{"formula": "gallium antimonide", "sg": "F-43m", "case": "O interstitial at the Sb-core 30° Shockley partial dislocation, Burgers vector 1/6⟨112⟩, line along ⟨110⟩, glide plane (111), core structure: glide set, with its core atoms paired along the line, one defect per 17.3 Å of line", "xc": "DFT-r2SCAN", "distance from O to its nearest atom (at the core, charge 0) [Å]": 1.83, "Löwdin charge of O (at the core, charge 0) [e]": -0.78, "distance of its best site from the core's centre (charge 0) [Å]": 2.5, "excess Voronoi volume of its best site in the clean core (charge 0) [%]": 3.4}